Calculated properties

In8P3As4Sb (R3m), neutral P vacancy (site 1 of 3), 48-atom cell, from the pure elements by PBEsol → defect formation energy 2.42 eV
CdPb4Se2Te3 (Cm), neutral Te antisite on the Pb site (site 1 of 4), 30-atom cell, from the pure elements by PET-MAD-S 1.6 (machine-learned potential) → defect formation energy 2.02 eV
AlGa3Rh4La2 (P-4m2), neutral Al antisite on the Rh site (site 1 of 3), 30-atom cell, from the pure elements by MACE-MPA-0 (machine-learned potential) → defect formation energy 0.93 eV
BiNiSe (P2_13), neutral Bi antisite on the Ni site, 24-atom cell, from the pure elements by PET-OMat-S (machine-learned potential) → defect formation energy 2.23 eV
HfGe2SiO8 (C2/m), neutral Ge vacancy, 24-atom cell, from the pure elements by PBEsol → defect formation energy 10.97 eV
AlGa2Y6 (P-62m), neutral Al antisite on the Y site (11-fold site), 27-atom cell, from the pure elements by r2SCAN → defect formation energy 0.65 eV
Cd5MgSe2Te4 (P3m1), neutral Se vacancy (site 1 of 2), 36-atom cell, from the pure elements by rev-vdW-DF2 (remark: doubtful: it includes the strain energy of another functional's geometry) → defect formation energy 2.62 eV
Al4In4P3As5 (Cm), neutral P antisite on the As site (site 2 of 5), 32-atom cell, from the pure elements by HSE06 (remark: doubtful: it includes the strain energy of another functional's geometry) → defect formation energy -0.01 eV
Cr5W4 (I4/mmm), neutral W vacancy, 27-atom cell, Cr-rich by HSE06 (remark: doubtful: it includes the strain energy of another functional's geometry) → defect formation energy 5.71 eV
AlGa6Sb7 (R3), neutral Al antisite on the Ga site (site 2 of 2), 28-atom cell, from the pure elements by optB88-vdW (remark: doubtful: it includes the strain energy of another functional's geometry) → defect formation energy -0.23 eV
TiFe3Bi3PbO12 (P1), neutral O vacancy (site 6 of 12), 40-atom cell, from the pure elements by HSE06 (remark: not the ground state; doubtful: it includes the strain energy of another functional's geometry) → defect formation energy 3.29 eV
Ni2Mo3W3 (P4mm), neutral Ni antisite on the Mo site (next to 6 Mo, 4 Ni and 2 W), 32-atom cell, from the pure elements by r2SCAN → defect formation energy -0.18 eV
Hf2Zr2Co2In5 (P2/m), neutral In-on-Hf antisite, 33-atom cell, from the pure elements by rev-vdW-DF2 (remark: doubtful: it includes the strain energy of another functional's geometry) → defect formation energy 1.42 eV
Ti3S5Te (P3m1), neutral O interstitial, 36-atom cell, from the pure elements by rVV10 → defect formation energy -0.92 eV
Cu2GeTe3 (Fdd2), neutral Ge vacancy, 24-atom cell, from the pure elements by PBEsol → defect formation energy 1.01 eV
RhCaGe2 (C2/m), neutral Rh vacancy, 32-atom cell, from the pure elements by PET-OMAD-S (machine-learned potential) → defect formation energy 2.02 eV
GaIn3Se4 (R3m), neutral Ga vacancy, 32-atom cell, from the pure elements by r2SCAN+D3(BJ) (remark: doubtful) → defect formation energy 2.47 eV
GaAl3P2As2 (P-4m2), neutral Al-on-Ga antisite, 32-atom cell, from the pure elements by r2SCAN → defect formation energy -0.47 eV
Ta5Zr3C8 (Cm), neutral Ta vacancy (site 4 of 5), 48-atom cell, from the pure elements by PET-OMat-S (machine-learned potential) → defect formation energy 5.28 eV
TiHfSb (P4/nmm), neutral Hf antisite on the Sb site, 24-atom cell, from the pure elements by r2SCAN → defect formation energy 3.80 eV
Sn2InAg7Au2 (P3m1), neutral In vacancy, 48-atom cell, from the pure elements by SevenNet-l3i5 (machine-learned potential) → defect formation energy 0.10 eV
InYSe3 (R3c), neutral Y vacancy, 30-atom cell, from the pure elements by r2SCAN → defect formation energy 7.03 eV
Fe2Mg (Fd-3m), neutral Fe vacancy, 24-atom cell, Mg-rich by GAM (remark: doubtful: it includes the strain energy of another functional's geometry) → defect formation energy 1.62 eV
Al4Ni2PtRu (P4mm), neutral Pt vacancy, 32-atom cell, from the pure elements by PET-OMat-S (machine-learned potential) → defect formation energy 1.87 eV